{"compound": "B19 WIr", "space_group": "No. 51", "method": "LDA", "remark": "doubtful: it includes the strain energy of another functional's geometry", "heat of formation [eV per atom]": -0.30}